Computed values

1. triclinic HgCdTe2 (P1), neutral Hg vacancy (2-fold site), supercell of 24 atoms: HSE06@PBE calculated widest gap in the density of states around EF 1.121 eV, calculated highest occupied to lowest unoccupied eigenvalue gap 1.121 eV
2. elpasolite dipotassium sodium hexafluoroaluminate(110) surface, film 5.7 angstroms in thickness: SevenNet-l3i5 (machine-learned potential) E_surf 0.5 J m⁻²